{"formula": "monoclinic ZnCd3SeS2Te", "sg": "Cm", "xc": "HSE06", "average distance between Zn and its 4 nearest neighbours [angstrom]": 2.505, "average distance between Cd and its 4 nearest neighbours [angstrom]": 2.645}
{"formula": "orthorhombic Sr2Zn3NiSi4N2", "sg": "C222", "xc": "r²SCAN", "average distance between Zn and its 4 nearest neighbours [angstrom]": 2.447}
{"formula": "CdMgZn3STe4", "sg": "Cm", "xc": "HSE06", "average distance between Zn and its 4 nearest neighbours [angstrom]": 2.616, "average distance between Mg and its 4 nearest neighbours [angstrom]": 2.767}
{"formula": "triclinic ZnCdSb2P2", "sg": "P1", "xc": "r²SCAN", "average distance between Zn and its 4 nearest neighbours [angstrom]": 2.623}
{"formula": "Zn2Cd2SSe2Te", "sg": "Amm2", "xc": "r²SCAN", "average distance between Zn and its 4 nearest neighbours [angstrom]": 2.500}
{"formula": "triclinic AgZnHgI5", "sg": "P1", "xc": "r²SCAN", "average distance between Zn and its 4 nearest neighbours [angstrom]": 2.632}
{"formula": "orthorhombic ZnCdHg2SeTe3", "sg": "Pmm2", "xc": "HSE06", "average distance between Zn and its 4 nearest neighbours [angstrom]": 2.619}
{"formula": "monoclinic MgZn2CdSTe3", "sg": "Pm", "xc": "HSE06", "average distance between Zn and its 4 nearest neighbours [angstrom]": 2.628, "average distance between Cd and its 4 nearest neighbours [angstrom]": 2.719}
{"formula": "monoclinic MgZn4HgSe4Te2", "sg": "Cm", "xc": "r²SCAN", "average distance between Zn and its 4 nearest neighbours [angstrom]": 2.532, "average distance between Hg and its 4 nearest neighbours [angstrom]": 2.731}
{"formula": "monoclinic ZnCdInPN4", "sg": "Pc", "xc": "r²SCAN", "average distance between Zn and its 4 nearest neighbours [angstrom]": 2.039, "average distance between Cd and its 4 nearest neighbours [angstrom]": 2.237}
{"formula": "monoclinic Mg2Zn2Se3Te", "sg": "Cm", "xc": "HSE06", "average distance between Zn and its 4 nearest neighbours [angstrom]": 2.532, "average distance between Mg and its 4 nearest neighbours [angstrom]": 2.629}
{"formula": "triclinic Mg3ZnSi4As8", "sg": "P1", "xc": "r²SCAN", "average distance between Zn and its 4 nearest neighbours [angstrom]": 2.498}
{"formula": "triclinic ZnCdAl2Cl8", "sg": "P1", "xc": "r2SCAN+D3(BJ)", "average distance between Zn and its 4 nearest neighbours [angstrom]": 2.468}
{"formula": "orthorhombic Zn3HgSe4", "sg": "Amm2", "xc": "r²SCAN", "average distance between Zn and its 4 nearest neighbours [angstrom]": 2.475}
{"formula": "triclinic Sr4MgZnAl2In4", "sg": "P1", "xc": "r²SCAN", "average distance between Zn and its 4 nearest neighbours [angstrom]": 2.855}
{"formula": "monoclinic Zn2Si2P3As", "sg": "C2", "xc": "r²SCAN", "average distance between Zn and its 4 nearest neighbours [angstrom]": 2.384}
{"formula": "monoclinic HgBeZn2S2Se2", "sg": "P2", "xc": "HSE06", "average distance between Zn and its 4 nearest neighbours [angstrom]": 2.422, "average distance between Be and its 4 nearest neighbours [angstrom]": 2.212}
{"formula": "monoclinic MgZnHfO4", "sg": "Cm", "xc": "r²SCAN", "average distance between Zn and its 4 nearest neighbours [angstrom]": 1.978, "average distance between Mg and its 4 nearest neighbours [angstrom]": 1.968}
{"formula": "ZnHgSe2", "sg": "Cm", "xc": "r²SCAN", "average distance between Zn and its 4 nearest neighbours [angstrom]": 2.466}
{"formula": "orthorhombic Zn2Hg2SSeTe2", "sg": "Fmm2", "xc": "r²SCAN", "average distance between Zn and its 4 nearest neighbours [angstrom]": 2.544}
{"formula": "monoclinic Zn4SSe2Te", "sg": "Cm", "xc": "HSE06", "average distance between Zn and its 4 nearest neighbours [angstrom]": 2.490}
{"formula": "monoclinic ZnCd3SSe2Te", "sg": "Cm", "xc": "HSE06", "average distance between Zn and its 4 nearest neighbours [angstrom]": 2.510, "average distance between Cd and its 4 nearest neighbours [angstrom]": 2.675}
{"formula": "monoclinic HgMgZnS2Se", "sg": "Pm", "xc": "HSE06", "average distance between Zn and its 4 nearest neighbours [angstrom]": 2.416, "average distance between Mg and its 4 nearest neighbours [angstrom]": 2.492}
{"formula": "monoclinic Zn4SeS2Te", "sg": "Cm", "xc": "HSE06", "average distance between Zn and its 4 nearest neighbours [angstrom]": 2.464}
{"formula": "monoclinic Zn2HfO4", "sg": "C2/m", "xc": "r²SCAN", "average distance between Zn and its 4 nearest neighbours [angstrom]": 1.971}
{"formula": "orthorhombic Mg2ZnSn3O6", "sg": "Fmm2", "xc": "r²SCAN", "average distance between Zn and its 4 nearest neighbours [angstrom]": 2.082}
{"formula": "monoclinic Hg2MgZn3S6", "sg": "Cm", "xc": "HSE06", "average distance between Zn and its 4 nearest neighbours [angstrom]": 2.385, "average distance between Mg and its 4 nearest neighbours [angstrom]": 2.449}
{"formula": "monoclinic CdMgZn3S2Te3", "sg": "Cm", "xc": "r²SCAN", "average distance between Zn and its 4 nearest neighbours [angstrom]": 2.565, "average distance between Mg and its 4 nearest neighbours [angstrom]": 2.569}
{"formula": "monoclinic MgZn3STe3", "sg": "Pm", "xc": "HSE06", "average distance between Zn and its 4 nearest neighbours [angstrom]": 2.603}
{"formula": "NaZn2AlSe3S", "sg": "Cm", "xc": "r²SCAN", "average distance between Zn and its 4 nearest neighbours [angstrom]": 2.460}
{"formula": "triclinic Mg2ZnCd3S2Se4", "sg": "P1", "xc": "HSE06", "average distance between Zn and its 4 nearest neighbours [angstrom]": 2.456}
{"formula": "monoclinic CdZn2HgSe3Te", "sg": "Cm", "xc": "r²SCAN", "average distance between Zn and its 4 nearest neighbours [angstrom]": 2.531, "average distance between Hg and its 4 nearest neighbours [angstrom]": 2.691}